Simulation summary

A ruthenium dopant on an iron site in LiLa2FeO6 [No. 148] (site fraction 1/4) was studied in r2SCAN+rVV10 (remark: not the ground state), where its energy of substitution equals 0.93 eV. A copper dopant on a gold site (6-fold site) in Au7ZnIn2Sb2 [No. 69] (site fraction 1/14) was studied in r2SCAN+rVV10, where its energy of substitution equals 0.53 eV. Within rMS-RPBEl, a boron dopant on an aluminum site (site 1 of 3) in GaAl5N5P [No. 146] (site fraction 1/10) (remark: doubtful: it includes the strain energy of another functional's geometry) is found to have an energy of substitution of 1.74 eV. An indium dopant on a tin site in Ca6Sn2NS [No. 225] (site fraction 1/8) was studied in r2SCAN+rVV10 (remark: doubtful: it includes the strain energy of another functional's geometry), where its energy of substitution equals 1.03 eV.